Calculated properties

InGa5N3As3 [P3m1], carbon substitutional on nitrogen (CN) (site 1 of 3), substitution level 1/12 by MS1 (remark: doubtful) -> net spin moment of the cell 0.999 μB
TiPdIn [P-62m] by HSE06 -> elastic constant C33 164.5 GPa, elastic constant C44 49.68 GPa, Poisson's ratio (Hill average) 0.333, longitudinal speed of sound in a polycrystal 4.844 km/s, transverse speed of sound in a polycrystal 2.426 km/s, elastic Debye temperature 313.6 K
SrCuGaSi2(1 0 0) [I-4m2], film thickness 4.3 Å by HSEsol (remark: doubtful) -> density of states within about 0.2 eV of the Fermi level 0.473 states/eV per atom
Sr2CaNi7B2 [C2/m], copper substitutional on nickel (CuNi) (6-fold site), substitution level 1/21 by BEEF-vdW (remark: doubtful: it includes the strain energy of another functional's geometry) -> substitution energy 0.0 eV